First-principles data

## Li2SrSiO4 in P3121, at 10 GPa
HSE06@PBE results
calculated VBM–CBM gap: 6.83 eV